First-principles data

transition-state theory on rev-vdW-DF2//r2SCAN+rVV10 (no better than guessing on published processes) run on clean (111) surface of copper in comparison with amorphous SiO2 bearing 4.1 OH per square nanometer, initial uptake of dichlorobis(cyclopentadienyl)hafnium after the inhibitor butanethiol (100 Pa; a layer with a one-molecule gap in each cell wherever it stays), P_prec = 10 Pa (remark: this method missed its lab check on sticking probabilities; first steps on ideal surfaces, not a film's selectivity; one patch of a glass that a learned potential made; the limits are for a further step that takes 1 s or no time; the reference surface relaxed to a lower form; the slab has a lower form; this approach missed its lab check on selectivity; uptake on Cu(111) is rough; uptake on SiO2 may be too low) finished: lower limit of log_10[R_uptake(Cu(111))/R_uptake(SiO2)] at 150 °C = -27.5, lower limit of log_10[R_uptake(Cu(111))/R_uptake(SiO2)] at 250 °C = -24.2, log10(uptake rate on Cu(111) / uptake rate on SiO2) at 150 °C, upper limit = -24.9, log10(uptake rate on Cu(111) / uptake rate on SiO2) at 250 °C, upper limit = -19.8